Calculated properties

* non-crystalline InGaZnO4, O atom (neighbours Ga at 1.82 Å (which has 4 O), Zn at 1.92 Å (4 O), Zn at 2.01 Å (4 O); 3.04 Å from the defect) at an O vacancy holding two H (charge 0; as two H on metals; the missing O was bonded to 1 Ga and 3 Zn; nearest metals Zn at 1.7 Å, Zn at 1.9 Å, Zn at 2.5 Å, Ga at 3.1 Å and In at 3.4 Å): HSE06 ΔSCF on r2SCAN geometries (remark: not checked against measurements; a learned potential made the glass) core-level O 1s binding-energy shift (relative to its element's mean in the defect-free film) -0.45 eV